Computed values

a free-standing (001) film of 6 cation layers cut from polar orthorhombic (Pca21) Hf0.5Zr0.5O2, polar axis c, Hf and Zr in alternate planes, with 1 × (O²⁻ added on the positive face and O²⁻ taken off on the negative face) per 26 Å² cell, faces named by its polarization as cut | HSE06 on r2SCAN+rVV10 geometries (remark: not checked against measurements) | total energy of the corresponding bulk phase relative to the bulk m-phase (P21/c) 67.1 meV per cation
free-standing (001) slab of polar orthorhombic (Pca21) ZrO2 with 2 cation layers, polar axis c, with 1 × (OH⁻ added on the positive face and H⁺ added on the negative face) per 27 Å² cell | r2SCAN on r2SCAN+rVV10 geometries (remark: not checked against measurements) | total energy of the corresponding bulk phase relative to the bulk m-phase (P21/c) 50.0 meV per cation
free-standing (101) slab of polar orthorhombic (Pca21) HfO2 with 8 cation layers, polar axis c, in-plane lattice relaxed, with areas as cut, bare, faces named by its polarization as cut | LDA on r2SCAN+rVV10 geometries (remark: not checked against measurements) | total energy of the corresponding bulk phase relative to the bulk m-phase (P21/c) 48.6 meV per cation